| crystal | system | functional | remark | result |
|---|---|---|---|---|
| wurtzite GaN alloyed with Ca and Hf at 16.7% and 16.7% of the cation sites, respectively | (0001) film, -2% biaxial strain, one Ga32Ca8Hf8N48 SQS, single-domain | r²SCAN | not checked against measurements | elastic constant C11 258 GPa; elastic constant C12 132 GPa; elastic constant C13 115 GPa; elastic constant C33 260 GPa; elastic constant C44 57 GPa |
| Sc- and V-codoped o-ZrO2 (Pca2₁), Sc at 3.12% and V at 3.12% of the cation sublattice | zero external stress, one Zr30ScVO64 SQS supercell, one domain, index 1 for the long axis and 3 for the polar axis, pointing along P relative to fluorite | DFT-LDA | not checked against measurements | elastic constant C11 362 GPa; elastic constant C22 375 GPa; elastic constant C33 366 GPa; elastic constant C23 126 GPa; elastic constant C13 115 GPa; elastic constant C12 143 GPa |
| polar orthorhombic (Pca21) ZrO2 with Lu on 6.25% of the cation sites and compensating vacancies on 1.56% of the O sites | (001) film, -2% biaxial strain, Zr30Lu2O63 SQS cell, single domain, axis 1 = long axis, axis 3 ∥ P (fluorite reference) | r²SCAN+rVV10 | not checked against measurements | elastic constant C11 423 GPa; elastic constant C22 384 GPa; elastic constant C33 406 GPa; elastic constant C23 146 GPa; elastic constant C13 138 GPa; elastic constant C12 197 GPa |
| wurtzite GaN with 16.7% Y on the cation sublattice | (0001) film, +1% biaxial strain, one Ga40Y8N48 SQS, single-domain | DFT-LDA | not checked against measurements | elastic constant C11 280 GPa; elastic constant C12 127 GPa; elastic constant C13 113 GPa; elastic constant C33 268 GPa; elastic constant C44 79 GPa |
| polar orthorhombic (Pca21) Hf0.5Zr0.5O2 with Ca on 6.25% of the cation sites and compensating vacancies on 3.12% of the O sites | (001) film, -2% biaxial strain, Hf15Zr15Ca2O62 SQS cell, single domain, axis 1 = long axis, axis 3 ∥ P (fluorite reference) | r²SCAN | not checked against measurements | elastic constant C11 396 GPa; elastic constant C22 377 GPa; elastic constant C33 407 GPa; elastic constant C23 146 GPa; elastic constant C13 135 GPa; elastic constant C12 187 GPa |
| wurtzite GaN with 25% Dy on the cation sublattice | cell and ions relaxed to zero stress, one Ga36Dy12N48 SQS cell, single ferroelectric domain | r²SCAN+rVV10 | not checked against measurements | elastic constant C11 261 GPa; elastic constant C12 131 GPa; elastic constant C13 116 GPa; elastic constant C33 254 GPa; elastic constant C44 69 GPa |
| polar orthorhombic (Pca21) Hf0.5Zr0.5O2 with Al on 6.25% of the cation sites and compensating vacancies on 1.56% of the O sites | (001) film at -2% biaxial strain, one quasi-random Hf15Zr15Al2O63 cell, single domain, axis 1 the long one and 3 along the polarization as counted from fluorite | DFT-LDA | not checked against measurements | elastic constant C11 434 GPa; elastic constant C22 418 GPa; elastic constant C33 441 GPa; elastic constant C23 161 GPa; elastic constant C13 143 GPa; elastic constant C12 201 GPa |
| polar orthorhombic (Pca21) ZrO2 with Nd on 12.5% of the cation sites and compensating vacancies on 3.12% of the O sites | zero external stress, one Zr28Nd4O62 SQS supercell, one domain, index 1 for the long axis and 3 for the polar axis, pointing along P relative to fluorite | GGA-PBEsol | not checked against measurements; the polar phase is strongly distorted | elastic constant C11 300 GPa; elastic constant C22 379 GPa; elastic constant C33 361 GPa; elastic constant C23 134 GPa; elastic constant C13 94 GPa; elastic constant C12 120 GPa |
| wurtzite GaN with 16.7% In on the cation sublattice | (0001) film, +2% biaxial strain, one Ga40In8N48 SQS, single-domain | DFT-LDA | not checked against measurements | elastic constant C11 303 GPa; elastic constant C12 105 GPa; elastic constant C13 93 GPa; elastic constant C33 329 GPa; elastic constant C44 89 GPa |
| Ti-substituted Pca2₁ ZrO2, 25% of cation sites | zero external stress, one Zr24Ti8O64 SQS supercell, one domain, index 1 for the long axis and 3 for the polar axis, pointing along P relative to fluorite | GGA-PBEsol | not checked against measurements | elastic constant C11 207 GPa; elastic constant C22 334 GPa; elastic constant C33 335 GPa; elastic constant C23 96 GPa; elastic constant C13 40 GPa; elastic constant C12 64 GPa |
| polar orthorhombic (Pca21) HfO2 with Sn on 6.25% of the cation sites and uncompensated vacancies on 3.12% of the O sites | stress-free, one quasi-random Hf30Sn2O62 cell, single domain, axis 1 the long one and 3 along the polarization as counted from fluorite | DFT-LDA | not checked against measurements | elastic constant C11 378 GPa; elastic constant C22 363 GPa; elastic constant C33 363 GPa; elastic constant C23 123 GPa; elastic constant C13 113 GPa; elastic constant C12 138 GPa |
| wurtzite GaN alloyed with Zn and Ge at 4.17% and 4.17% of the cation sites, respectively | cell and ions relaxed to zero stress, one Ga44Zn2Ge2N48 SQS cell, single ferroelectric domain | DFT-LDA | not checked against measurements | elastic constant C11 362 GPa; elastic constant C12 137 GPa; elastic constant C13 100 GPa; elastic constant C33 405 GPa; elastic constant C44 95 GPa |